First-principles data

When the recoil ejection of SiCl from the surface of Si0.5Ge0.5(100)-2×1 passivated with one chlorine atom per dimer atom (kick along the outward normal to the group SiCl as a whole, which has 3 Si-Ge bonds to the surface and whose Si lies 2.03 Å below the highest atom, 1.22 nm² cell at 0 K, one trajectory after a recoil of 7.69 eV) is calculated with r2SCAN molecular dynamics, the largest force drawing SiCl back toward the surface is 4.25 eV/Å, the distance risen by the SiCl when the restoring force peaks is 1.07 Å, the emission angle θ with respect to the surface normal as the SiCl comes clear is 15 degrees, the in-plane centre-of-mass kinetic energy of the SiCl group as it comes free is 0.06 eV, the kinetic part of the SiCl rovibrational energy at escape is 0.21 eV and the slab kinetic energy at the moment of SiCl escape is 0.53 eV.

When an O atom (bonded to 3 In; 3.20 Å from the defect) at interstitial H (charge -1; as H on metal; nearest metals In at 1.8 Å, In at 2.3 Å, Zn at 2.4 Å, Zn at 3.0 Å and Zn at 3.1 Å) in amorphous In-Ga-Zn-O (In:Ga:Zn = 2:1:1) is calculated with DFT (r2SCAN) (remark: such values missed their lab check; a learned potential made the glass; usually not the lowest form at this charge), the ¹⁷O quadrupole coupling C_Q (eQV_zz/h) is 4.53 MHz and the electric field gradient asymmetry parameter is 0.39.

When oxygen vacancy with incorporated nitrogen near the interface of amorphous SiO2 on amorphous InGaZnO4, model 2 (0.5 Å into the amorphous InGaZnO4 from interface 1) is calculated with hybrid DFT (HSE06) (remark: one site in one model; this method missed its lab check), the isotropic 14N hyperfine parameter at the most spin-polarized atom in charge state 0 is 28.7 MHz.

When gaseous InH2(OMe2) (name: (dimethyl ether)dihydridoindium) is calculated with ωB97M-V//ωB97X-D3(BJ) (remark: not checked against measurements), the adiabatic electron affinity (optimised anion fragmented but still loosely held together) is 1.11 eV.